| Crystal | Case | Method | Remark | Intrinsic-atomic-orbital (IAO) charge of W (ground state) [e] |
|---|---|---|---|---|
| monolayer WSe2 capped with amorphous HfO2 | W atom (bonded to 1 H at 2.05 Å and 5 Se at 2.50 to 2.53 Å; bonded to the added H; 3.1 Å into the monolayer WSe2 from the other interface) at a Se vacancy with added 2 H (charge +2; 1.3 Å into the monolayer WSe2 from the interface) in a stack | HSE06 on HSE06+D3(BJ) geometries | one small model of the interface | 0.37 |